Computed values

Task: estimate the GGA-PBE result for the (110) surface of CrS2 (I-42d) (7.2 Å film) (remark: doubtful: the cells may differ in a second way, such as a distortion that only some of them made, so their differences needn't come from the stated change).
Answer: near-Fermi-level density of states (DOS, window half-width ≈ 0.2 eV) 0.576 states/eV per atom, spin polarization ratio near the Fermi energy 46.28 % and maximum spin magnetic moment on a single atom 2.054 μ_B

Q: What does r²SCAN give for tetragonal BaNi2As2 (I4/mmm)?
A: The near-Fermi-level density of states (DOS, window half-width ≈ 0.2 eV) is 0.714 states/eV per atom.

Q: What does DFT-LDA give for a (100) film of NiCoFe (t<sub>film</sub> ≈ 12 Å, surface ∥ parent {0001}_hex, Rh replacing the outermost Co)?
A: The near-Fermi-level density of states (DOS, window half-width ≈ 0.2 eV) is 1.458 states/eV per atom, the spin polarization ratio near the Fermi energy is 7.74 % and the maximum spin magnetic moment on a single atom is 1.718 μ_B.

Q: What does GGA-PBE give for the (001) surface of Cu<sub>5</sub>Mn (P2/m, #10) (slab thickness = 6.3 Å)?
A: The near-Fermi-level density of states (DOS, window half-width ≈ 0.2 eV) is 0.474 states/eV per atom, the spin polarization ratio near the Fermi energy is -20.49 % and the maximum spin magnetic moment on a single atom is 3.373 μ_B.

Q: What does r²SCAN give for ReMoSe<sub>4</sub> (Cm, #8)?
A: The near-Fermi-level density of states (DOS, window half-width ≈ 0.2 eV) is 0.395 states/eV per atom.

Task: estimate the GGA-PBEsol result for Hf4N3 (I4/mmm).
Answer: near-Fermi-level density of states (DOS, window half-width ≈ 0.2 eV) 0.431 states/eV per atom

Task: estimate the optB86b-vdW result for a (001) film of NiCu6 (about 8 Å thick ({311} on the underlying cubic axes), with Ru for the outermost Cu).
Answer: near-Fermi-level density of states (DOS, window half-width ≈ 0.2 eV) 1.346 states/eV per atom, spin polarization ratio near the Fermi energy -22.10 % and maximum spin magnetic moment on a single atom 0.453 μ_B

Task: estimate the r2SCAN+rVV10 result for a sheet of Ti<sub>2</sub>Te<sub>2</sub>P (R-3m, #166) (N = 3 layers).
Answer: near-Fermi-level density of states (DOS, window half-width ≈ 0.2 eV) 0.399 states/eV per atom

Task: estimate the GGA-PBEsol result for the (0001) surface of SnCu<sub>3</sub> (P6<sub>3</sub>/mmc, #194) (slab thickness = 8.5 Å).
Answer: near-Fermi-level density of states (DOS, window half-width ≈ 0.2 eV) 0.283 states/eV per atom

Task: estimate the GGA-PBEsol result for PdNi (R-3m).
Answer: near-Fermi-level density of states (DOS, window half-width ≈ 0.2 eV) 1.691 states/eV per atom, Fermi velocity averaged over the Fermi surface 2.729 10⁵ m/s and spin polarization ratio near the Fermi energy -79.55 %

Task: estimate the GGA-PBEsol result for SnZnCTe (R3m, #160).
Answer: near-Fermi-level density of states (DOS, window half-width ≈ 0.2 eV) 0.128 states/eV per atom

Task: estimate the GGA-PBE result for the (100) surface of NiCo<sub>2</sub>Si<sub>6</sub> (I4/mmm, #139) (slab thickness = 3.8 Å).
Answer: near-Fermi-level density of states (DOS, window half-width ≈ 0.2 eV) 0.485 states/eV per atom

Q: What does GGA-PBEsol give for a (110) film of CuAl (about 10 Å thick, with Sn for the outermost Al)?
A: The near-Fermi-level density of states (DOS, window half-width ≈ 0.2 eV) is 0.277 states/eV per atom.

Q: What does WC give for Mg2AuCd (Fm-3m)?
A: The near-Fermi-level density of states (DOS, window half-width ≈ 0.2 eV) is 0.284 states/eV per atom and the Fermi velocity averaged over the Fermi surface is 12.81 10⁵ m/s.

Task: estimate the PBEsol+SOC result for B2 RuHf (Pm-3m, #221).
Answer: near-Fermi-level density of states (DOS, window half-width ≈ 0.2 eV) 0.242 states/eV per atom and Fermi velocity averaged over the Fermi surface 6.958 10⁵ m/s

Task: estimate the vdW-DF-cx result for the (10-10) surface of Au2CuSn3 (P-3m1) (3.7 Å film).
Answer: near-Fermi-level density of states (DOS, window half-width ≈ 0.2 eV) 0.494 states/eV per atom

Q: What does GGA-PBEsol give for the (100) surface of Ir<sub>3</sub>V (I4/mmm, #139) (slab thickness = 7.6 Å)?
A: The near-Fermi-level density of states (DOS, window half-width ≈ 0.2 eV) is 0.967 states/eV per atom.

Q: What does r²SCAN give for the (11-20) surface of Ga<sub>2</sub>CO (P3m1, #156) (slab thickness = 5.0 Å) (remark: doubtful)?
A: The near-Fermi-level density of states (DOS, window half-width ≈ 0.2 eV) is 0.103 states/eV per atom.

Q: What does DFT-LDA give for the (100) surface of NbTiGe<sub>2</sub> (Cmmm, #65) (slab thickness = 3.6 Å)?
A: The near-Fermi-level density of states (DOS, window half-width ≈ 0.2 eV) is 1.428 states/eV per atom.

Q: What does GGA-PBEsol give for Ta2NbC3 (I4/mmm)?
A: The near-Fermi-level density of states (DOS, window half-width ≈ 0.2 eV) is 0.288 states/eV per atom.

Task: estimate the rev-vdW-DF2 result for the (10-10) surface of ZnAu (P6<sub>3</sub>/mmc, #194) (slab thickness = 3.4 Å).
Answer: near-Fermi-level density of states (DOS, window half-width ≈ 0.2 eV) 0.361 states/eV per atom

Q: What does PBE+rVV10L give for a sheet of TaWS4 (Pmma) (1 layer)?
A: The near-Fermi-level density of states (DOS, window half-width ≈ 0.2 eV) is 0.430 states/eV per atom.

Task: estimate the GGA-PBE result for the (100) surface of Fe2InSb (P21) (5.0 Å film).
Answer: near-Fermi-level density of states (DOS, window half-width ≈ 0.2 eV) 0.877 states/eV per atom, spin polarization ratio near the Fermi energy -61.25 % and maximum spin magnetic moment on a single atom 2.426 μ_B

Task: estimate the GGA-PBEsol result for the (110) surface of Nb5CN4 (I4/m) (4.9 Å film).
Answer: near-Fermi-level density of states (DOS, window half-width ≈ 0.2 eV) 0.497 states/eV per atom